{"compound": "antipolar orthorhombic (Pbca) ZrO2 with Fe on 6.25% of the cation sites and compensating vacancies on 1.56% of the O sites", "system": "stress-free, one quasi-random Zr30Fe2O63 cell", "method": "DFT-r2SCAN", "remark": "not checked against measurements", "relative energy with respect to the ferroelectric Pca2_1 phase [meV per formula unit]": -1.7}
{"compound": "α-Al2O3", "space_group": "R-3c", "system": "Ge on Al's site next to Si on Al's site, charge 0, atom: Ge with 6 O at 2.04 to 2.37 Å, part of the defect", "method": "DFT-r2SCAN", "ground-state Bader charge of Ge [e]": 1.37}
{"compound": "SiHMe3 adsorbed on bare RuAl(110)", "system": "undissociated, 1.00 molecules/nm²", "method": "r2SCAN+rVV10", "remark": "at best metastable, as a reacted form is lower in r2SCAN+rVV10", "deformation energy of the surface [eV]": 0.02, "adsorbate deformation energy [eV]": 0.06, "interaction energy of the strained adsorbate and surface in the distortion/interaction analysis [eV]": -0.75, "nonlocal vdW term of the adsorption energy [eV]": -0.38}
{"compound": "3C-SiC", "space_group": "F-43m", "system": "Al_{Si}, q = -1", "method": "DFT-r2SCAN", "Al displacement from the ideal lattice site [Å]": 0.00}
{"compound": "unimolecular gas-phase decomposition of Cu(OAc) to Cu + OAc", "method": "PBE0-D3(BJ)//ωB97X-D3(BJ)", "remark": "not checked against measurements", "energy required to break the bond at T = 0 K [eV]": 3.17}
{"compound": "bimolecular gas-phase insertion step SiH2 + SiH(CH3)3 → CH3Si(CH3)2SiH3", "method": "CCSD(T)//ωB97X-D3(BJ)", "remark": "the same calculation in ωB97M-V missed its lab check on activation energies; a lower saddle may exist", "enthalpy of the singlet transition state relative to the separated reactants at 298 K [kJ/mol]": -57.1}
{"compound": "pristine Ru(0001)", "system": "reaction Ti(NMe2)4 → C8H23N4Ti* + H* (by C-H scission; Ti(NMe2)4 = tetrakis(dimethylamido)titanium) at a full inhibitor layer of butanethiol (bound by BuSH → C4H9S* + ½ H2; 5.7 per nm²), supercell area 1.57 nm², p_gas = 10 Pa", "method": "transition-state theory on r2SCAN+rVV10", "remark": "not checked against measurements; a surface atom is drawn up, over an unknown barrier; from a constrained structure, not a true saddle; with estimated vibrations", "Arrhenius activation energy at 250 °C, relative to the adsorbed state [eV]": 5.00, "log10 of the first-order pre-exponential factor for reaction of the adsorbed species in s⁻¹ at 250 °C": 8.1, "log10(k/s⁻¹) from the adsorbed state at 250 °C": -40.0, "lg of the reactive collision probability at the surface at 250 °C": -54.0}
{"compound": "h-BN", "space_group": "P63/mmc", "system": "Cl_{N}", "method": "G0W0 from r2SCAN + r2SCAN+rVV10 relaxation energies", "remark": "a charge may not be stable; the host's gap may be too narrow; not converged with the cell's size; not checked against measurements", "(+/0) CTL above the VBM [eV]": 2.32}
{"compound": "SiH3(NMe2) adsorbed on Ge(100)-(2×1), with one OH and one H on each dimer, and every OH on the same side of the row", "system": "coverage 0.78 per nm², reacted: SiC2H10NO (with OH from the surface, on Ge)", "method": "ωB97M-V//r2SCAN+rVV10", "remark": "not checked against measurements; other products may be lower", "reactive adsorption energy E_ads vs. gas-phase adsorbate (more negative = stronger binding) [eV]": -1.00}
{"compound": "bare Ir(111)", "system": "surface Ir atom (bonded to 9 Ir, and to 2 C of the adsorbate; 0.2 Å above the adsorbate-free surface's top heavy atom; one of 2 alike) beside intact adsorbed pyrrole, coverage 0.98 per nm²", "method": "PBEsol ΔSCF on r2SCAN+rVV10 geometries", "remark": "its lab check passed, but had no case like this", "Ir 4f7/2 core-electron binding energy (CEBE) from E_F on a scale anchored to one measured line [eV]": 60.71, "Ir 4f7/2 binding energy shift relative to the substrate peak [eV]": -0.10}
{"compound": "Os2Al3", "space_group": "I4/mmm", "system": "off-center O on Os's site", "method": "r2SCAN + defect scattering theory", "remark": "not checked against measurements; spin-orbit coupling would change it", "orientationally averaged specific residual resistivity (dilute limit) [μΩ cm per at.%]": 51.3, "dρ_0,a/dc (c → 0) [μΩ cm per at.%]": 32.4, "dilute-limit defect resistivity per at.% for current along c [μΩ cm per at.%]": 89.2}
{"compound": "electron-attachment-induced cleavage of vapor-phase GeO(OH)2 into neutral Ge(OH)2 and the atomic oxygen anion", "method": "B2GP-PLYP-D3(BJ)//ωB97X-D3(BJ)", "remark": "not checked against measurements", "E_th (thermochemical, 0 K) [eV]": 2.13}